{"compound": "Pb on top of Ga₂AsSb(110)", "method": "r2SCAN with HSE06 band edges", "remark": "this method failed a lab check: a barrier's change between two contacts on one III–V crystal; this method failed a lab check: a barrier's change between two nitrides or other such compounds on Si or Ge", "Schottky barrier Φ_n [eV]": 0.34, "Schottky barrier Φ_p [eV]": 0.07}
{"compound": "Ir₂Si on top of Si(111), with interfacial C", "method": "r2SCAN with HSE06 band edges", "remark": "this method failed its lab check", "Schottky barrier Φ_n [eV]": 0.80, "Schottky barrier Φ_p [eV]": 0.32}
{"compound": "monoclinic TaSe₃(101̄)/cubic SrF₂(111) interface", "method": "r2SCAN+rVV10", "remark": "this method failed a lab check: work of separation", "work per unit area to separate the interface into two free surfaces [J/m2]": 0.22}
{"compound": "cubic NiMnSb(111)/hexagonal BN(0001) interface", "method": "r2SCAN+rVV10 with HSE06 band edges", "remark": "this method failed a lab check: a barrier's change between two metals on one substrate", "Schottky barrier Φ_n [eV]": 1.42, "Schottky barrier Φ_p [eV]": 4.09}
{"compound": "rhombohedral PdCoO₂(011̄2)/monoclinic HfO₂(111̄) interface", "method": "r2SCAN+rVV10 with HSE06 band edges", "remark": "this method failed a lab check: a barrier's change between two metals on one substrate", "Schottky barrier Φ_n [eV]": 2.74, "Schottky barrier Φ_p [eV]": 2.92}
{"compound": "CoSn₂ on top of GaN(0001)", "method": "r²SCAN", "specific interface energy γ_i [J/m2]": 1.22}
{"compound": "Pmn21 Cu2HgSiS4(010) on Pmn21 Ag3AsS4(010)", "method": "r2SCAN+rVV10 with HSE06 band edges", "valence band offset ΔE_v (positive if lower in Ag₃AsS₄) [eV]": 0.17, "conduction band offset ΔE_c (positive if lower in Ag₃AsS₄) [eV]": 0.22}
{"compound": "In(101) on top of LiNbO₃(112̄0) (lithium niobate type)", "method": "r2SCAN+rVV10", "remark": "this method failed a lab check: a work of adhesion's change between two substrates", "reversible work per unit area to separate the interface into two free surfaces [J/m2]": 0.48, "interfacial work of adhesion (bounded above by 2γ of the metal) [J/m2]": 0.48, "equilibrium wetting angle θ_eq [°]": 94}